formula & symmetry & method & magnetization M [μ_B/atom] \\
\hline
monoclinic CuHgBe2GaTe5 & No. 5 & r2SCAN+rVV10 & 0.00 \\
HfAs2O7 & Pa-3 & DFT-r2SCAN & 0.00 \\
orthorhombic Cs4B5C25 & No. 38 & DFT-r2SCAN & 0.00 \\
Pa3Si & I4/mmm & DFT-r2SCAN & 0.00 \\
orthorhombic Mo5B5Sb & No. 65 & DFT-r2SCAN & 0.00 \\
cubic LaPdH3 (lanthanum palladium hydride) & No. 221 & DFT-r2SCAN & 0.00 \\
orthorhombic Ta16Au3C8Sb3 & No. 44 & DFT-r2SCAN & 0.00 \\
rhombohedral Sc2Ta3Hg2C4 (scandium tantalum mercury carbide) & No. 166 & DFT-r2SCAN & 0.00 \\
AlAsO4 & P2/c & DFT-r2SCAN & 0.00 \\
hexagonal intermetallic BaAg5 & No. 191 & DFT-r2SCAN & 0.00 \\
trigonal InGaTeO6 & No. 150 & DFT-r2SCAN & 0.00 \\
tetragonal intermetallic Nb2Ni8InBi2 & No. 139 & DFT-r2SCAN & 0.00 \\
trigonal RbLa2PS2 & No. 164 & r2SCAN+rVV10 & 0.00 \\
Hg3(BF4)2S2 & R-3m & HSE06+D3 & 0.00 \\
trigonal intermetallic Ni9RuCu2 & No. 164 & DFT-r2SCAN & 0.60 \\
orthorhombic WReAlSi3 (tungsten rhenium aluminum silicide) & No. 38 & DFT-r2SCAN & 0.00 \\
Ca2HgN2 & I4/mmm & r2SCAN+rVV10 & 0.00 \\
orthorhombic AlCr2O5 (aluminum chromium oxide) & No. 63 & DFT-r2SCAN & 0.62 \\
TlCu18In9Ga8O36 & P-3m1 & DFT-r2SCAN & 0.00 \\
T2-MgAl2C2 & No. 164 & DFT-r2SCAN & 0.00 \\
hexagonal RhSi (rhodium silicide) & No. 194 & DFT-r2SCAN & 0.00 \\
Mo2GaB2 & Pmmn & DFT-r2SCAN & 0.00 \\
monoclinic LiMg4CoF12 (lithium magnesium cobalt fluoride) & No. 4 & DFT-r2SCAN & 0.00 \\
orthorhombic MoRe2B (molybdenum rhenium boride) & No. 63 & DFT-r2SCAN & 0.00 \\